- cobalt cluster (n = 2) on a bare TiN(100) substrate, lowest form found, unreacted with the surface: r²SCAN+rVV10 (remark: this method missed its lab check; the reference is hcp Co, though this method puts fcc lower) energy per atom relative to the bulk metal 2.01 eV
- 3C-silicon carbide (F-43m), substitutional Cu on the C site: DFT-r2SCAN (remark: this charge state isn't settled) distance from the Cu atom to its nearest neighbour, Si (charge +1) 2.10 Å, displacement of the Cu atom from the lattice site (charge +1) 0.24 Å, distance from the Cu atom to its nearest neighbour, Si (charge 0) 2.11 Å, displacement of the Cu atom from the lattice site (charge 0) 0.01 Å
- an isolated pair of neutral Ga and Mo atoms, lowest electronic state found, relative to the separate atoms: scalar-relativistic CCSD(T) (remark: not checked against measurements) interaction energy (0.45 Å apart) 2762.4 eV, interaction energy (0.5 Å apart) 2040.6 eV, interaction energy (0.6 Å apart) 1080.6 eV, interaction energy (0.7 Å apart) 599.6 eV, interaction energy (0.8 Å apart) 356.2 eV, interaction energy (0.9 Å apart) 222.7 eV
- the aqueous cleavage of the Si-Sn bond of Si(OH)3-SnH3 (a cluster model of SiGeSn) by F⁻, 3 further explicit waters, etchant at 1 mol/L, associative path: LC-ωPBE-D3(BJ)/SMD//B3LYP-D4 (remark: this method missed its lab check; in ωB97M-V/SMD it lies below a neighboring minimum, so is no barrier from that side) Gibbs energy of the second transition state relative to the separated reactants (Si-Sn breaks, 25 °C) 36.5 kJ/mol
- O-vacancy defect near the interface of an amorphous ZrO2 film on amorphous Al2O3, 0.6 Å into the amorphous ZrO2 from interface 2, at a site bonded to 1 Al + 3 Zr: DFT-HSE06 (remark: one site in one model; this method missed its lab check) isotropic Zr-91 hyperfine coupling of the atom with the most spin (charge state +1) -111.2 MHz
- an isolated pair of neutral Sr and In atoms, lowest electronic state found, relative to the separate atoms: scalar-relativistic LDA (remark: not checked against measurements) interaction energy (1.3 Å apart) 66.54 eV, interaction energy (1.4 Å apart) 46.04 eV, interaction energy (1.5 Å apart) 32.10 eV, interaction energy (1.6 Å apart) 22.53 eV, interaction energy (1.8 Å apart) 11.14 eV, interaction energy (2 Å apart) 5.413 eV
- [Zn(OH)(H2O)5]+ (solvent: water), octahedral, singlet: B3LYP-D4/C-PCM with no outer waters bond length from Zn to hydroxide 1.947 Å, shortest bond length from Zn to water 2.164 Å, longest bond length from Zn to water 2.202 Å
- amorphous indium gallium zinc oxide with an atomic ratio of In:Ga:Zn = 2:1:2, O atom (bonded to 3 In; 2.78 Å from the defect) at interstitial H (charge -1; as a hydroxyl; nearest metals Zn at 2.4 Å, Ga at 2.5 Å, Ga at 2.6 Å, In at 2.8 Å and Ga at 2.8 Å): DFT-r2SCAN (remark: such values missed their lab check; a learned potential made the glass; the structure isn't a minimum in HSE06; it may ionize in a larger cell; metals trap two of the electrons, and in HSE06 such forms are almost never as stable as charge +1; includes a lasting rearrangement of the glass) quadrupole coupling C_Q of ¹⁷O 5.29 MHz, field-gradient asymmetry η 0.18
- rearranged F-bearing amorphous SiO2 surface in which 4.1 O atoms per nm² have each been replaced by 2 F, reaction O(surface) + F2(g) → 2 F(surface) + 1/2 O2(g), 1.45 nm² cell: HSE06//r²SCAN+rVV10 (remark: not checked against measurements; a rebuilt layer, which a real surface needn't reach; one patch of a glass that a learned potential made) mean reaction energy (from zero up to this coverage) -4.07 eV
- amorphous WO3 with 4.1 OH/nm² (model of the native oxide on W), tetrakis(dimethylamido)hafnium adsorbed on a full inhibitor layer of (dimethylamino)trimethylsilane (bound by SiMe3(NMe2) + H* → SiC3H9* + C2H7N; 2.7 per nm²), 1.46 nm² cell: r²SCAN+rVV10 (remark: one patch of a glass that a learned potential made) shortest distance from the molecule's H to an inhibitor's H 2.05 Å, height of the precursor's Hf above the undisturbed layer's top heavy atom 1.8 Å, net Bader charge of the adsorbed molecule 0.02 e
- θ-Al2O3 (C2/m), As migration by the interstitial mechanism, path: the lowest for long-range travel along one line, charge -1: DFT-r2SCAN (remark: a rival form or path lies close; not checked against measurements) migration volume (positive if pressure raises the barrier) -4.4 Å³, slope of the migration barrier with tensile biaxial strain in the (001) plane 190 meV/%, slope of the migration barrier with tensile strain under uniaxial stress along [100] 45 meV/%
- dissociative electron attachment to gas-phase HfF4(CO) yielding F⁻ and HfF3(CO): PBE0-D3(BJ)//ωB97X-D3(BJ) (remark: not checked against measurements) thermochemical threshold energy at 0 K 3.01 eV
- the aqueous cleavage of the Ge-Ge bond of Ge(GeH3)(OH)2-GeH3 (a cluster model of germanium) by two HF, 3 further explicit waters, etchant at 1 mol/L, its parts already together, associative path: ωB97M-V/C-PCM//B3LYP-D4 (remark: this method missed its lab check; in ωB97M-V/SMD it lies below a neighboring minimum, so is no barrier from that side) Gibbs energy of the first transition state relative to the separated reactants (Ge-F forms and 2 H transfers, 25 °C) 45.5 kJ/mol
- the gas-phase ion-pair formation e⁻ + FeCl → Fe⁺ + Cl⁻ + e⁻: r²SCAN-D4//ωB97X-D3(BJ) (remark: not checked against measurements; a ground state's spin is unsure) thermochemical threshold energy at 0 K 8.06 eV
- the gas-phase dissociative ionization e⁻ + SOF2 → SOF + F⁺ + 2 e⁻: PBE0-D3(BJ)//ωB97X-D3(BJ) (remark: not checked against measurements) thermochemical threshold energy at 0 K 21.30 eV
- O-vacancy defect near the interface of an amorphous Al2O3 film on amorphous InGaZnO4, 2.0 Å into the amorphous Al2O3 from interface 2, total charge +2, reaction: H in the O vacancy + H on a nearby anion → the vacancy + H2: HISS (remark: one path at one site in one model; may include a change elsewhere in the stack; the reactants have a lower arrangement; not checked against measurements) forward barrier 0.39 eV, reaction energy (final less initial state) -0.45 eV
- am-In2O3, In atom (bonded to 6 O; 3.26 Å from the defect) at interstitial H (charge -1; as H on metal; nearest metals In at 1.9 Å, In at 2.0 Å, In at 2.8 Å, In at 2.8 Å and In at 3.3 Å): DFT-r2SCAN (remark: such values missed their lab check, which had only other elements; a learned potential made the glass; usually not the lowest form at this charge) quadrupole coupling C_Q of ¹¹⁵In 146 MHz, field-gradient asymmetry η 0.80
- Al(CH3CH(CH2)CH3)I2 adsorbed on Al-terminated θ-CuAl2(001): r²SCAN+rVV10//rev-vdW-DF2 (remark: the same calculation in rev-vdW-DF2 missed its lab check on binding energies) harmonic free energy of adsorption at 10 Pa (200 °C) -0.64 eV, harmonic free energy of adsorption at 10 Pa (300 °C) -0.35 eV, harmonic free energy of adsorption at 10 Pa (400 °C) -0.07 eV
- unsupported 3-cation-layer (001) slab cleaved from ferroelectric o-HfO2 (Pca21), polar axis c, with 1 × (OH⁻ added on the positive face and H⁺ added on the negative face) per 26 Å² cell: PBEsol on r²SCAN+rVV10 geometries (remark: not checked against measurements; sensitive to the arrangement of H) vacuum level at the polarization's positive face minus that at its negative face -0.19 eV
- SiH3(NEt2) adsorbed on bare CoSi2(111), ending in a Si-Co-Si trilayer, coverage 0.91 per nm², reacted: split into SiC4H12N (on Co and Si) and H (on Co and Si), 1 Si-H bond opened: vdW-DF2 (remark: not checked against measurements; other products may be lower) reactive adsorption energy from the gas (negative if exothermic) -0.96 eV
- gas-phase reaction RuHI2 → RuI + HI: ωB97M(2)//PBE0-D3(BJ) (remark: not checked against measurements; spin-orbit coupling is treated only roughly) reaction enthalpy at 298 K 212.4 kJ/mol
- inward hopping of N at the Al termination of Al3Ta(110), 1.4 N atoms/nm², from its most stable site on the surface to that up to 2.15 Å deep: BEEF-vdW + harmonic transition-state theory on rescaled rev-vdW-DF2 geometries and vibrations (remark: not checked against measurements; a lower route may have been missed) log10 of the rate constant in s⁻¹ (200 °C) -7.6, log10 of the rate constant in s⁻¹ (300 °C) -4.0, log10 of the rate constant in s⁻¹ (400 °C) -1.5
- methylated silica glass (SiCOH) with three Si atoms per methyl group (simulation cell Si30C10O55H30), one triplet O2 molecule, at one cell's bottleneck, centred 1.83 Å from the nearest atom of the undisturbed glass, closest contact O to H 2.46 Å: transition-state theory on r²SCAN+rVV10 (remark: not checked against measurements; the glass is a bond-switching model; the search can miss sites where the gas takes an electron or reacts; uncertain by an order of magnitude or more; a real film may be far more permeable) log10 of the permeability in mol/(m s Pa) (that cell's, dilute gas, 25 °C) -14.0, log10 of the permeability in mol/(m s Pa) (that cell's, dilute gas, 200 °C) -13.9, log10 of the permeability in mol/(m s Pa) (that cell's, dilute gas, 400 °C) -13.8
- 6.25 cat.% Sr-doped monoclinic (P21/c) ZrO2 with charge-compensating vacancies on 3.12% of the oxygen sites and the dopants filling consecutive cation planes perpendicular to the c axis of the polar phase, stress-free, Zr30Sr2O62 cell: DFT-HSE06 mean static permittivity (at fixed strain) 19.2, lowest principal static permittivity (at fixed strain) 16.9, middle principal static permittivity (at fixed strain) 19.6, highest principal static permittivity (at fixed strain) 21.0